Calculated properties

formula	case	method	remark	titanium segregation energy E_seg (zero at mid-film, negative = more stable) [eV per Ti]
isolated slab with 6 metal-atom layers built from bulk antipolar Pbca ZrO2 in the (001) orientation	(hkl) on the 10.1 × 5.3 × 5.1 Å cell, no adsorbates, 1 Ti replacing Zr per 53 Å² in-plane cell, dopants in the first subsurface cation plane	LDA on r2SCAN+rVV10 geometries	the same calculation in r2SCAN+rVV10 missed its lab check; includes a lasting rearrangement of the host	-0.158